Computed values

## clean (111) surface of copper in comparison with amorphous SiO2 bearing 4.1 OH per square nanometer, initial uptake of methoxo(methyl)bis(methylcyclopentadienyl)hafnium after the inhibitor bis(dimethylamino)dimethylsilane (100 Pa; a layer with a one-molecule gap in each cell wherever it stays), at 10 Pa precursor
transition-state theory on rev-vdW-DF2//r²SCAN+rVV10 (no better than guessing on published processes) results
remark: this method missed its lab check on sticking probabilities; first steps on ideal surfaces, not a film's selectivity; one patch of a glass that a learned potential made; the limits are for a further step that takes 1 s or no time; the reference surface relaxed to a lower form; the slab has a lower form; this approach missed its lab check on selectivity; uptake on Cu(111) may be too high; uptake on SiO2 may be too high
lower limit of log10 of the uptake rate on Cu(111) over that on SiO2 (150 °C): -3.3
lower limit of log10 of the uptake rate on Cu(111) over that on SiO2 (250 °C): -2.6
upper limit of log10 of the uptake rate on Cu(111) over that on SiO2 (150 °C): 4.9
upper limit of log10 of the uptake rate on Cu(111) over that on SiO2 (250 °C): 4.1